Calculated properties

thermal ALD of CoSi2 on Co/Si-terminated CoSi2(110) from Co(tmeda)Cl2, then Si2H6, doses: 10 Pa for 2 s then 100 Pa for 10 s, with 5 s purges, tmeda: tetramethylethylenediamine by a mean-field microkinetic model on rev-vdW-DF2 (worse than guessing on published processes) (remark: this model missed its lab check; growth from the precursor alone may be false; the model has no sink for the precursor's carbon, so any that stays limits growth; no sign that the precursor is stable; some by-products' volatility is assumed; saturation is unsure, as dense layers rebuild the surface; a dose's limit may be the assumed depth at some temperatures) => highest temperature of the ALD window (scanned from 50 to 400 °C) 275 °C
thermal atomic layer deposition of iridium on the Ir(211) surface from Ir(EtCp)(cod) followed by O$_{2}$, doses: 10 Pa for 2 s then 100 Pa for 10 s, with 5 s purges, cod: 1,5-cyclooctadiene by a mean-field microkinetic model on optB88-vdW//rev-vdW-DF2 (worse than guessing on published processes) (remark: this model missed its lab check; every site acts as a step edge in the model; the precursor already loosens a ligand as it lands; the model has no sink for the precursor's carbon, so any that stays limits growth; no sign that the precursor is stable; crowding rests on a rough rule; near this end, the outcome rests on a by-product's vapour pressure, which is very unsure; near this end, etching may be this functional's error) => highest temperature of the ALD window (scanned from 50 to 400 °C) 350 °C
thermal Rh ALD on a Rh(211) surface with MeCpRh(CHD) as precursor followed by O$_{3}$ and finally H$_{2}$, doses: 10 Pa for 2 s then 100 Pa for 10 s then 100 Pa for 10 s, with 5 s purges, chd: 1,3-cyclohexadiene by a mean-field microkinetic model on rev-vdW-DF2 (worse than guessing on published processes) (remark: this model missed its lab check; every site acts as a step edge in the model; the precursor already loosens a ligand as it lands; the model has no sink for the precursor's carbon, so any that stays limits growth; no sign that the precursor is stable; rests on which adsorbates are assumed to crowd each other; the precursor may go on decomposing, so the real window may end far lower; the film may be impure; by-products leave only because the model's crowding weakens their binding; the window has gaps; near this end, growth that counts as self-limited may still rise with the dose) => highest temperature of the ALD window (scanned from 50 to 400 °C) 300 °C